DFT results

We ran HSE06 hybrid DFT on the S_Si-Clᵢ complex in Si-I (charge 0, spin 1/2, about Cs symmetry, nucleus: Si with 4 Si at 2.34 to 2.36 Å, 3.44 Å from the atom with the most spin, mean of 2 alike) (remark: the isotropic part lacks core polarization) and found that its eigenvalue of A(²⁹Si) closest to zero is -21.9 MHz, its ²⁹Si principal hyperfine coupling constant (intermediate in magnitude) is -24.4 MHz and its silicon-29 hyperfine interaction along the principal axis of strongest coupling is -26.1 MHz.